Calculated properties

Formula & Space group & System & Functional & Remark & Result \\
\hline
TiSi2 & Immm & (010) surface, 11.9 Å film & PBEsol & doubtful: it includes the strain energy of another functional's geometry & γ_surf 2.08 J/m^2 \\
Hf2Sn2S3Se5 & Pm & neutral S vacancy (site 2 of 3), 24-atom cell, from the pure elements & PET-OMat-S+D3(BJ) (machine-learned potential) & - & formation energy E_f 1.94 eV \\
hexagonal NaSrAs & P-62m & Se_As center (next to 6 Na and 3 Sr), substitution level 1/9 & PBE & doubtful & total magnetic moment per cell 0.000 μB; maximum local spin moment 0.000 μB \\
tetragonal BiOCl & - & 2D slab, 3-layer-thick film & SevenNet-0+D3(BJ) (machine-learned potential) & - & energy of cleavage 0.42 J/m^2 \\